Calculated properties

Crystal; Symmetry; System; Method; Electron mobility at 900 K (AMSET) [cm² V⁻¹ s⁻¹]; AMSET-calculated n-type mobility at 900 K along the axis with the second-highest mobility [cm² V⁻¹ s⁻¹]; Fröhlich scattering fraction for electrons in the impurity-free crystal at 900 K [%]; Inverse electron lifetime due to polar phonons in the impurity-free crystal at 900 K [per ps]; Electron mobility at n = 10¹⁹ cm⁻³ and 900 K (AMSET) [cm² V⁻¹ s⁻¹]; AMSET n-type conductivity at 900 K for n = 10¹⁹ cm⁻³ [S/cm]
Au3InO6 (gold indium oxide); R-3m; temperature: 900, bands: hse06, carriers: electrons, doping: 19; AMSET without the carriers' screening of phonons (r2SCAN's bands fitted to HSE06's, with spin-orbit coupling); 3; 3; 97; 403.8; 2; 4
rh-In2O3; -; temperature: 900, bands: hse06, carriers: electrons, doping: 19; AMSET without the carriers' screening of phonons (r2SCAN's bands fitted to HSE06's, with spin-orbit coupling); 32; 33; 99; 239.2; 27; 44
Ag3Sn5P6 (silver tin phosphide); I-43m; temperature: 900, bands: hse06, carriers: electrons, doping: 19; AMSET without the carriers' screening of phonons (r2SCAN's bands fitted to HSE06's, with spin-orbit coupling); 111; 111; 95; 47.0; 92; 147
CdTe2 (cadmium telluride); Pa-3; temperature: 900, bands: hse06, carriers: electrons, doping: 19; AMSET without the carriers' screening of phonons (r2SCAN's bands fitted to HSE06's, with spin-orbit coupling); 13; 13; 91; 194.6; 12; 19
Ag3TaTe4 (silver tantalum telluride); P-43m; temperature: 900, bands: hse06, carriers: electrons, doping: 19; AMSET without the carriers' screening of phonons (r2SCAN's bands fitted to HSE06's, with spin-orbit coupling); 6; 6; 74; 103.5; 5; 8
Ag2AuSn5P6 (silver gold tin phosphide); I-42m; temperature: 900, bands: hse06, carriers: electrons, doping: 19; AMSET without the carriers' screening of phonons (r2SCAN's bands fitted to HSE06's, with spin-orbit coupling); 67; 64; 90; 55.6; 55; 89
Li6LaAs3 (lithium lanthanum arsenide); R-3m; temperature: 900, bands: hse06, carriers: electrons, doping: 19; AMSET without the carriers' screening of phonons (r2SCAN's bands fitted to HSE06's, with spin-orbit coupling); 13; 17; 96; 279.5; 13; 21
Sc2In8O11 (scandium indium oxide); I4/m; temperature: 900, bands: hse06, carriers: electrons, doping: 19; AMSET without the carriers' screening of phonons (r2SCAN's bands fitted to HSE06's, with spin-orbit coupling); 21; 16; 96; 268.3; 18; 30
O6RaRbWY; F-43m; temperature: 900, bands: hse06, carriers: electrons, doping: 19; AMSET without the carriers' screening of phonons (r2SCAN's bands fitted to HSE06's, with spin-orbit coupling); 3; 3; 100; 695.2; 3; 5
Au3TaTe4 (gold tantalum telluride); P-43m; temperature: 900, bands: hse06, carriers: electrons, doping: 19; AMSET without the carriers' screening of phonons (r2SCAN's bands fitted to HSE06's, with spin-orbit coupling); 4; 4; 86; 120.0; 3; 4
Mg3BiSb5 (magnesium bismuth antimonide); I212121; temperature: 900, bands: hse06, carriers: electrons, doping: 19; AMSET without the carriers' screening of phonons (r2SCAN's bands fitted to HSE06's, with spin-orbit coupling); 58; 69; 80; 70.4; 51; 81
pyrite-type CdS2; Pa-3; temperature: 900, bands: hse06, carriers: electrons, doping: 19; AMSET without the carriers' screening of phonons (r2SCAN's bands fitted to HSE06's, with spin-orbit coupling); 5; 5; 94; 381.8; 5; 8